DFT results

In4AsP3 (Pm-3m, cubic) by HSE06 (remark: doubtful: the k-mesh, or the interpolation on it, may be too coarse) -> DOS near EF (about ±0.2 eV) 0.349 states/eV per atom
ScNi5 (F-43m, cubic), biaxial ε∥ = +0.8%, (111) plane by rSCAN -> DOS near EF (about ±0.2 eV) 1.340 states/eV per atom
SrAg2Si2 (I4/mmm, tetragonal) by LDA (VWN) -> DOS near EF (about ±0.2 eV) 0.299 states/eV per atom
MgGa (P-6m2) by WC -> DOS near EF (about ±0.2 eV) 0.371 states/eV per atom, average electron speed at the Fermi level 12.28 10⁵ m/s, isotropically averaged Drude plasma energy 9.464 eV, intraband plasma frequency ωp (E ∥ ab) 9.783 eV, c-axis Drude plasma frequency 8.789 eV, (ρλ)_avg over directions 7.575 10⁻¹⁶ Ω m²
Cd4Bi2O (I4/mmm) by vdW-DF3-opt1 -> DOS near EF (about ±0.2 eV) 0.338 states/eV per atom
Ta2Ti3Ge (R-3m), on the lattice of Ta2V3Ge by r²SCAN+SOC -> DOS near EF (about ±0.2 eV) 1.025 states/eV per atom
Hf2ZrRh (P4/mmm, tetragonal) by SG4 -> DOS near EF (about ±0.2 eV) 0.905 states/eV per atom, average electron speed at the Fermi level 3.558 10⁵ m/s, Voigt–Reuss–Hill shear modulus 56.07 GPa, isotropic Young's modulus in the Voigt–Reuss–Hill (VRH) scheme 147.6 GPa, C11 203.2 GPa, C12 119.2 GPa
GeNb3C3Sn (R3m, rhombohedral) by PBEsol -> DOS near EF (about ±0.2 eV) 0.631 states/eV per atom
TiCuZn (P63/mmc, hexagonal) by TM -> DOS near EF (about ±0.2 eV) 0.643 states/eV per atom
TaMo3 (Fm-3m, cubic) by PBEsol+SOC -> DOS near EF (about ±0.2 eV) 0.501 states/eV per atom, average electron speed at the Fermi level 6.684 10⁵ m/s
ScAgGa2 (P4/mmm) by HSE06 -> DOS near EF (about ±0.2 eV) 0.425 states/eV per atom, average electron speed at the Fermi level 7.659 10⁵ m/s, Voigt–Reuss–Hill shear modulus 46.36 GPa, isotropic Young's modulus in the Voigt–Reuss–Hill (VRH) scheme 117.7 GPa, C11 132.8 GPa, C12 59.23 GPa
LaAl2Si2 (P-3m1), +3% biaxial strain in the (0001) plane, other dimensions held by HISS -> DOS near EF (about ±0.2 eV) 0.310 states/eV per atom, energy relative to the unstrained structure 20.94 meV per atom, direction-averaged in-plane stress σip (positive for tension) 4.766 GPa
GeSnS3Te (P3m1, trigonal), biaxial ε∥ = -1%, (0001) plane by rVV10 -> DOS near EF (about ±0.2 eV) 0.542 states/eV per atom, energy relative to the unstrained structure 0.906 meV per atom, direction-averaged in-plane stress σip (positive for tension) -0.499 GPa
SrCdSn (P63mc) by PBEsol -> DOS near EF (about ±0.2 eV) 0.105 states/eV per atom
Hf2IrNi3 (R-3m) by optB88-vdW -> DOS near EF (about ±0.2 eV) 0.775 states/eV per atom
Pd2AuZn3 (P4/mmm, tetragonal), biaxial ε∥ = +0.5%, (001) plane by HSE06 -> DOS near EF (about ±0.2 eV) 0.213 states/eV per atom, energy relative to the unstrained structure 0.422 meV per atom, direction-averaged in-plane stress σip (positive for tension) 0.657 GPa
PdIn (Pnma, orthorhombic) by r2SCAN -> DOS near EF (about ±0.2 eV) 0.393 states/eV per atom
CaYB4 (P6/mmm, hexagonal), with the lattice vectors of CaScB4 by rev-vdW-DF2 -> DOS near EF (about ±0.2 eV) 0.272 states/eV per atom
MnCo4Ga3 (R-3m, rhombohedral), biaxial ε∥ = -3.6%, (0001) plane by PBEsol -> DOS near EF (about ±0.2 eV) 0.515 states/eV per atom, DOS spin polarization near EF 51.46 %, maximum site-projected spin moment 2.743 μB, energy relative to the unstrained structure 42.04 meV per atom, direction-averaged in-plane stress σip (positive for tension) -17.08 GPa
HfNbTi2C4 (P2/m, monoclinic) by WC -> DOS near EF (about ±0.2 eV) 0.252 states/eV per atom
AuGeAs2 (C2/m, monoclinic), biaxial ε∥ = +0.75%, (010) plane by LDA -> DOS near EF (about ±0.2 eV) 0.347 states/eV per atom, average electron speed at the Fermi level 8.913 10⁵ m/s
WMoIrPt (Pmmm) by r2SCAN -> DOS near EF (about ±0.2 eV) 0.546 states/eV per atom, average electron speed at the Fermi level 5.204 10⁵ m/s, isotropically averaged Drude plasma energy 6.214 eV, (ρλ)_avg over directions 9.562 10⁻¹⁶ Ω m²
Nb2W3Mo4 (P-3m1, trigonal) by PBEsol -> DOS near EF (about ±0.2 eV) 0.496 states/eV per atom
Ti2Au2NiCuZn2 (P-4m2, tetragonal) by r2SCAN -> DOS near EF (about ±0.2 eV) 0.632 states/eV per atom
WMoPt4 (P4/mmm) by r2SCAN -> DOS near EF (about ±0.2 eV) 0.665 states/eV per atom
MgLu3O (Pm-3m) by PBEsol -> DOS near EF (about ±0.2 eV) 0.525 states/eV per atom
Rb2TaCl3F (Immm, orthorhombic) by r2SCAN -> DOS near EF (about ±0.2 eV) 0.601 states/eV per atom
Zn2InGa (P4/mmm, tetragonal) by SG4 -> DOS near EF (about ±0.2 eV) 0.346 states/eV per atom
BaLa3Pd (Pm-3m, cubic), with the lattice vectors of BaSr3Pd by HSE06 -> DOS near EF (about ±0.2 eV) 1.839 states/eV per atom
ZrPt2S2Se4 (P3m1, trigonal), +4.5% shear deformation between [11-20] and [1-100] by rVV10 -> DOS near EF (about ±0.2 eV) 0.144 states/eV per atom, energy relative to the unstrained structure 7.002 meV per atom, τ 2.240 GPa
B19 TiPd (Pmma), +3.38% shear strain between [001] and [100] by optB88-vdW -> DOS near EF (about ±0.2 eV) 1.236 states/eV per atom, average electron speed at the Fermi level 2.866 10⁵ m/s, energy relative to the unstrained structure 1.560 meV per atom, τ 1.037 GPa
V2PtSi2 (Immm) by WC -> DOS near EF (about ±0.2 eV) 0.702 states/eV per atom